crystal  symmetry  system  method  result
CuHg2InTe4  I-42m  -  DFT-HSE06  volume 32.8 Å^3/atom
Rb2Si4O9  P-1, No. 2  temperature: 300  DFT-HSE06  phonon thermal conductivity along c at 300 K from Boltzmann transport calculations with the HSE06 hybrid functional 0.91 W m⁻¹ K⁻¹
Rb2ZrTe3  P2_1/c, No. 14  (021) slab  DFT-r2SCAN  surface energy per unit area 0.28 J/m2
Li6Mg3CrGe2O12  Pm  -  derived from Berry phases under strain for piezoelectricity (r²SCAN+U, with HSE06's ε∞)  clamped-film sensing figure of merit 15.8 GV/m